First-principles data

Q: What does DFT (r2SCAN) give for RaMgAsH [P3m1, No. 156]?
A: The ΔE_f is -0.92 eV per atom.

Task: estimate the r2SCAN+rVV10 result for BSe (boron monoselenide) [Fmm2, No. 42].
Answer: ΔE_f -0.20 eV per atom